Calculated properties

compound & space group & method & result \\
\hline
In2AlAs3 & I-4m2 & r²SCAN+rVV10 & quadrupole coupling size (Al) 3.12 MHz; highest NQR line (Al) 0.937 MHz \\
LiFe(SO4)(OH) & P21/c & r²SCAN+U & quadrupole coupling size (S) 1.73 MHz; highest NQR line (S) 0.911 MHz \\
KLiPuO3 & P21/m & r²SCAN+U & quadrupole coupling size (Li) 0.104 MHz; highest NQR line (Li) 0.055 MHz \\
CrMn3Ge & Cm & r²SCAN & quadrupole coupling size (Ge) 9.24 MHz; highest NQR line (Ge) 1.54 MHz \\